Simulation summary

PET-OMat-S (machine-learned potential) run on Ge1 Pd1 Pt1 Si1 (space group Pm, No. 6) finished: lowest optical phonon at the zone centre (negative if imaginary) = 48.81 cm⁻¹
PBE run on ordered Zr₀.₅Hf₀.₅O₂ (space group P4̄m2, No. 115), under biaxial strain of +2% in the (001) plane finished: lowest optical phonon at the zone centre (negative if imaginary) = -54.84 cm⁻¹
PBE+D3 run on InGaSe2, sheet finished: lowest optical phonon at the zone centre (negative if imaginary) = 44.73 cm⁻¹
PET-OMat-S+D3(BJ) (machine-learned potential) run on BiNbBr8 (space group C2/m) finished: lowest optical phonon at the zone centre (negative if imaginary) = 28.86 cm⁻¹
PBE run on ordered Al₀.₅In₀.₅ (space group P4/mmm, No. 123), [001] axis strained by +4.5%, remaining dimensions unchanged finished: lowest optical phonon at the zone centre (negative if imaginary) = 82.29 cm⁻¹
r2SCAN run on N2 Nb1 V1 (space group Pmm2, No. 25), under biaxial strain of +1.6% in the (001) plane, other dimensions fixed finished: lowest optical phonon at the zone centre (negative if imaginary) = 254.7 cm⁻¹
PET-OMAD-S (machine-learned potential) run on Ga3AlPBi3 (space group Cm) finished: lowest optical phonon at the zone centre (negative if imaginary) = 24.90 cm⁻¹
WC run on Ca1 H4 Rb2 (space group I4/mmm, No. 139), under biaxial strain of -3% in the (110) plane finished: lowest optical phonon at the zone centre (negative if imaginary) = 60.11 cm⁻¹
PBE run on sulvanite Cu₃NbS₄ (space group P4̄3m, No. 215), constrained to the Cu₃VS₄ lattice finished: lowest optical phonon at the zone centre (negative if imaginary) = 85.82 cm⁻¹, mean electronic relative permittivity = 6.749, long-wavelength refractive index (mean over directions) = 2.598, birefringence (extraordinary less ordinary index) = 0.000
PBEsol run on SnSSe, sheet, +2% biaxial strain in its plane finished: lowest optical phonon at the zone centre (negative if imaginary) = 132.6 cm⁻¹
MACE-MPA-0 (machine-learned potential) run on TaNbO4 (space group P-421m) finished: lowest optical phonon at the zone centre (negative if imaginary) = 96.63 cm⁻¹
PBEsol run on hexagonal InGaO₃, 1.5 GPa finished: lowest optical phonon at the zone centre (negative if imaginary) = 82.62 cm⁻¹, mean electronic relative permittivity = 4.509, long-wavelength refractive index (mean over directions) = 2.123
PET-MAD-S 1.6 (machine-learned potential) run on cubic perovskite KSnI₃, 6 GPa finished: lowest optical phonon at the zone centre (negative if imaginary) = 12.16 cm⁻¹
MACE-MPA-0 (machine-learned potential) run on Bi1 Hf2 K1 O6 (space group P4/mmm, No. 123) finished: lowest optical phonon at the zone centre (negative if imaginary) = -160.2 cm⁻¹
PBE run on C1 Hf2 N1 (space group R3̄m, No. 166) finished: lowest optical phonon at the zone centre (negative if imaginary) = 124.7 cm⁻¹
PBE+D3(BJ) run on ordered Zr₀.₅Ti₀.₅S₂ (space group P3̄m1, No. 164), sheared by +1.8% between the [0001] and [11̄00] axes finished: lowest optical phonon at the zone centre (negative if imaginary) = 36.65 cm⁻¹
PBE run on Ti3TaSi4 (space group Pmmm) finished: lowest optical phonon at the zone centre (negative if imaginary) = 59.10 cm⁻¹
r2SCAN run on TaSi2 (space group I4/mmm) (remark: doubtful: differences from other cells or methods may come from unequal k-meshes, smearings or other settings) finished: lowest optical phonon at the zone centre (negative if imaginary) = 270.7 cm⁻¹
PBEsol run on ordered CdSe₀.₅S₀.₅ (space group P4̄m2, No. 115) finished: lowest optical phonon at the zone centre (negative if imaginary) = 48.24 cm⁻¹
SevenNet-l3i5 (machine-learned potential) run on Eu1 Ge1 Sb2 (space group P3m1, No. 156) (remark: doubtful: it relaxed to a cell whose proportions differ from the given one's by over 8%) finished: lowest optical phonon at the zone centre (negative if imaginary) = 17.96 cm⁻¹
rSCAN run on Al4SbAs3 (space group P-43m) finished: lowest optical phonon at the zone centre (negative if imaginary) = 91.20 cm⁻¹
SevenNet-0 (machine-learned potential) run on Ge3 O9 Sn2 Zr1 (space group P3̄m1, No. 164) finished: lowest optical phonon at the zone centre (negative if imaginary) = -318.5 cm⁻¹
PBEsol run on Cu2 Ga1 O4 Sc1 (space group P3̄m1, No. 164), constrained to the Cu₂GaAlO₄ lattice finished: lowest optical phonon at the zone centre (negative if imaginary) = 21.43 cm⁻¹, mean electronic relative permittivity = 6.543
SevenNet-l3i5 (machine-learned potential) run on Ni2AgCuSn4 (space group P2/m) finished: lowest optical phonon at the zone centre (negative if imaginary) = 37.21 cm⁻¹